H_i near the interfaces of the HfO₂/SiO₂/Si(001) stack, 0.7 Å deep in the Si from interface 1, upper Si(001) surface facing SiO₂, bonds to 2 Si at charge +1 vs. 1 Si at charge -1 / HISS (remark: one site in one model; the same calculation in HSE06 missed its lab check) / trap energy ET − EV for the +1/-1 transition, referenced to the Si valence band 1.15 eV
missing Si atom near the interface of SiO₂ with Si(001) (model 3), 4.8 Å on the Si side of interface 2, site bonded to 4 Si atoms / r²SCAN (remark: one site in one model; a nearby site is lower; a lower state of another sort isn't counted; the defect moves or rebonds away from this site; the same calculation in HSE06 missed its lab check) / trap energy ET − EV for the 0/-1 transition, referenced to the Si valence band 0.21 eV